Computed values

When W8YBa7O32 (C2) is calculated with B3LYP, the density ρ is 6.25 g/cm^3 and the signed distance to the hull of all other phases (positive above) is 48 meV/atom.